Simulation summary

Task: estimate the r2SCAN+DMFT at 600 K with a fixed double counting, paramagnetic result for cubic AlRuMnTi (space group No. 216) (double counting: fixed, bands: r2scan, kelvin: 600).
Answer: PM-state E_gap (DMFT) 0.0 eV, largest persistent on-site moment along one axis in the paramagnetic DMFT solution 1.74 μB and largest instantaneous local magnetic moment along one axis from DMFT 2.43 μB

Q: What does G0W0 from HSE06 give for Na2Cd3S6 (space group P-4m2) (start: HSE06)?
A: The lowest direct QP gap from one-shot GW starting from HSE06 is 1.85 eV and the excess of the smallest direct quasiparticle bandgap over the fundamental one in one-shot GW from HSE06 is 0.02 eV.

Q: What does r2SCAN meta-GGA give for rhombohedral FeTlO3 (space group No. 160)?
A: The volumetric mass density is 8.19 g/cm^3, the decomposition energy ΔE_d (compound minus competing phases) is 38 meV per atom and the atomisation energy per atom is 4.25 eV/atom.

Q: What does r2SCAN meta-GGA give for tetragonal Ga2Sc3LiH4 (space group No. 123)?
A: The bulk modulus K is 80 GPa.

Task: estimate the r2SCAN meta-GGA result for MgPd3Au (space group C2/c).
Answer: volumetric mass density 11.46 g/cm^3, decomposition energy ΔE_d (compound minus competing phases) 10 meV per atom, atomisation energy per atom 3.92 eV/atom and DOS at the Fermi level 0.35 per eV per atom

Task: estimate the r2SCAN+U result for orthorhombic Mo2CrO6 (space group No. 58).
Answer: net spin moment 0.67 μB per atom

Task: estimate the r2SCAN+rVV10 result for GeV2S7 (space group P-3m1).
Answer: heat of formation -0.58 eV/atom

Task: estimate the AFQMC on cohesion (with the RPA's size correction) result for Mg3InN3 (space group R3m).
Answer: E_coh (AFQMC) 3.77 eV/atom and correlation share of E_coh 48 %

Task: estimate the r2SCAN meta-GGA result for orthorhombic Mo3Ge2 (space group No. 62).
Answer: net spin moment 0.00 μB per atom

Q: What does r2SCAN meta-GGA give for tetragonal Co4Mn2GeP (space group No. 123)?
A: The G-modulus is 102 GPa and the Young's modulus of elasticity is 264 GPa.

Q: What does r2SCAN+rVV10 give for GeMoO5 (space group P4/nmm)?
A: The atomic volume is 12.8 Å³/atom.

Task: estimate the r2SCAN+rVV10 result for monoclinic BiYO (space group No. 10).
Answer: heat of formation -2.45 eV/atom

Q: What does r2SCAN+U give for monoclinic Cu5O4 (space group No. 10)?
A: The spin-spiral energy gain over the lowest collinear state is 1.6 meV per magnetic atom, the turn angle per unit length of the magnetic spiral is 316 ° per nm, the spin-spiral wavelength λ is 11 Å and the canting angle from collinear alignment of the spin spiral's closest spins that rotate relative to each other is 83 °.

As measured, TeO2 (α, P41212) has an optical gap of 3.75 eV.
Task: estimate the HSE06 hybrid DFT result for TeO2 (space group P42/mnm).
Answer: calculated E_gap 0.42 eV

Task: estimate the r2SCAN meta-GGA result for trigonal GaGe2 (space group No. 164).
Answer: calculated E_gap 0.00 eV

Task: estimate the r2SCAN meta-GGA result for orthorhombic Mn4MgGe3 (space group No. 38).
Answer: atomic volume 17.0 Å³/atom